First-principles data

At the HSE06 (partly with r²SCAN force constants) + T-matrix level, the chromium interstitial (Cr_i) in 4H-carborundum in No. 186 (4H polytype, charge +1, 1 unpaired electron(s)) (remark: not checked against measurements; the defect's scattering is probably a little low; a charged defect's resonance can depend on the cell's size; leaves out scattering by the defect's spin or reorientation) shows a lowest resonant phonon-scattering frequency, sharp or broad, from the scattering phase shifts of 9.8 THz.
At the rev-vdW-DF2 level, atomic C on the Si-terminated MnP-type RhSi(011) surface (axes b < a < c, 1.3 C atoms/nm², most stable site) shows a maximum host-atom displacement of 0.30 Å and a host deformation energy of 0.58 eV.
According to DFT-HSE06, silicon-site phosphorus complexed with silicon-site hafnium (P_Si–Hf_Si) in α-quartz silicon(IV) oxide in No. 154 (charge 0, spin 1/2, about C1 symmetry, nucleus: O with 1 P at 1.58 Å and 1 Hf at 1.98 Å, 1.58 Å from the atom with the most spin) (remark: this charge is never the stable one) has a ¹⁷O HFC principal value Aii (lowest in magnitude) of -7.96 MHz, an oxygen-17 hyperfine interaction tensor eigenvalue with the middle absolute value of -8.27 MHz, a principal component of A(¹⁷O) with the largest absolute value of -18.0 MHz and a core contribution to the ¹⁷O Fermi contact term of 1.93 MHz.
At the PBEsol ΔSCF on r²SCAN+rVV10 geometries level, a C atom (in CH3Ga; bonded to 3 H and Ga) of the adsorbed product of the step O-H* + O-GaMe2* → (O)2GaMe* + CH4 (earlier: GaMe3 binds at O-H and loses Me as CH4) on hydroxyl-terminated wurtzite ZnO(0001) with bridging OH at a surface density of 5.6 nm⁻² (coverage = 0.92/nm2) (remark: not checked against measurements; the slab has an unscreened polarization field; the product may have lower forms) shows a ΔEB(C 1s) relative to gas-phase TMGa (C bound to 3 H and Ga) of -2.23 eV.
At the r²SCAN with HSE06 band edges + a polaron self-interaction correction level, boron-site rhodium (Rh_B) in c-boron monoarsenide (remark: less sure for a partly filled d or f shell; may be too deep) shows a transition level ε(+1/0) measured from the VBM of 0.76 eV and a transition level ε(+1/0) measured down from the CBM of 1.07 eV.
According to RPBE//rev-vdW-DF2, the surface reaction AlHI* → AlI* + H* on the Al-terminated γ-TiAl(110) surface (remark: no saddle, as the path falls straight to the products) has an energy barrier of the proposed pathway from the adsorbed reactant of 0.24 eV.
At the DFT-HSE06 level, a near-interface S–H complex (S on the Si site) in SiO2/Si(001) (distance from interface 1 into the Si: 4.0 Å) (remark: one site in one model) shows a total spin magnetisation in charge state -1 of 0.00 Bohr magnetons.
According to ωB97X-D3(BJ), the reactant complex of the gas-phase protolysis Cu(iPr-amd) + HN(CH3)2 → Cu(N(CH3)2) + HiPr-amd (singlet; HiPr-amd: N,N'-diisopropylacetamidine, iPr-amd: N,N'-diisopropylacetamidinate) has a molar entropy at 298 K and 1 bar referenced to the isolated reactants of -170.3 J/(mol K) and a net Hirshfeld charge on the first reactant moiety of -0.19 e.
At the rev-vdW-DF2 level, the reaction SiH3CH3* → CH3* + SiH3* on Co/Si-terminated CoSi(100) precovered with 1.9 (EtCp) per nm² (1.56 nm² of surface per periodic cell) shows a d(C–Si) at the transition state for the bond being cleaved of 2.93 Å, a transition-state imaginary-mode wavenumber with immobile slab atoms, sign dropped of 238 cm^-1, a total net Bader charge of the adsorbed species in the TS geometry of -0.34 e and a ZPE correction to the forward barrier of -0.04 eV.
According to DFT-HSE06, Cl at O's lattice site in an m-HfO2(010) stack between TiN(001) electrodes, excess O 3.7 nm⁻² (in m-HfO2, 10.2 Å from the outermost atomic plane of the electrode at interface 1, coordinated by 3 Hf, 9.4×10¹³ cm⁻²) (remark: one site in one model) has an electron transfer to the electrode from the defect (QTAIM/Bader), number of electrons of 0.63, a nearest-neighbor distance of the Cl atom, to Hf of 2.400 Å and a Bader charge of the Cl atom of -0.69 e.
At the r²SCAN+rVV10//rev-vdW-DF2 level, the reaction 1/2 [Cu(iPr-amd)]2(g) → Cu(s) + CH3CH(CH3)NC(CH3)NC(CH3)CH3(g) + 1/2 H2(g) (iPr-amd: N,N'-diisopropylacetamidinate) (remark: this method missed its lab check, putting depositions too far uphill) shows a reaction energy from total electronic energies of 0.52 eV, a reaction free energy at 200 °C with each gas at 1 bar of -0.51 eV, a reaction free energy at 300 °C with each gas at 1 bar of -0.70 eV and a reaction free energy at 400 °C with each gas at 1 bar of -0.88 eV.
According to rev-vdW-DF2//r²SCAN+rVV10, HBr adsorbed on the graphite(0001) surface (molecularly adsorbed at 0.77 per nm²) (remark: not checked against measurements) has an E_slab+ads − E_slab − E_ads,free of -0.18 eV.
According to PBEsol ΔSCF on r²SCAN geometries, oxygen-site nitrogen complexed with aluminum-site hafnium (N_O–Hf_Al) in rhombohedral lanthanum aluminium oxide in No. 167 (charge +2, atom: Hf with 5 O at 2.01 to 2.03 Å and 1 N at 2.13 Å, part of the defect) (remark: such values missed their lab check, which had only other elements; the frozen core may make Hf's shifts 10 to 20% too large) has a Hf 4f core-level binding energy shift relative to substitutional Hf on the Al site in charge state +1 of 0.20 eV.
At the r²SCAN ΔSCF on r²SCAN+rVV10 geometries level, a surface Cu atom (bonded to H and O, and to 2 Si of the adsorbate; 0.1 Å below the adsorbate-free surface's top heavy atom) beside reacted Si2H6 (split into SiH3 (on Cu and O) and SiH3 (on Cu)) on clean Cu2O(111) (coverage = 0.81/nm2) (remark: its lab check passed, but had no case like this; another termination may be more stable; the surface is metastable, as it has a lower form; includes a rearrangement of the slab; other products may be lower; less sure for a transition metal in a compound) shows a ΔBE(Cu 2p3/2) vs. the substrate peak of 0.95 eV, an initial-state Cu 2p3/2 chemical shift referenced to the substrate signal of 0.53 eV and a relaxation contribution to the Cu 2p3/2 chemical shift with respect to the substrate peak of 0.42 eV.
According to r²SCAN+rVV10 on rescaled rev-vdW-DF2 geometries, an atomic N adlayer on the stepped Ir(211) surface (9.6 N atoms per nm²) (remark: the same calculation in rev-vdW-DF2 missed its lab check on pure metals; metastable, as a structure with two adatoms bonded lies lower) has a mean E_ads per N from NH3(g) with release of 3/2 H2(g), negative for exothermic adsorption of 1.18 eV.
At the DFT-HSE06 level, O-site N with added H close to the a-Al2O3/a-In3GaZn2O8 interface (6.9 Å into the a-In3GaZn2O8 from interface 1) (remark: one site in one model; includes a wider rearrangement of the stack; an unsure charge correction; its depth differs with its charge; not checked against measurements) shows a binding energy relative to interstitial H 5.3 Å into amorphous In3GaZn2O8, bound positive, Fermi level at the amorphous In3GaZn2O8 valence band edge of -0.27 eV and a hydrogen binding energy with respect to interstitial H 5.3 Å into amorphous In3GaZn2O8 (positive = bound), Fermi level in the middle of the amorphous In3GaZn2O8 band gap of -0.27 eV.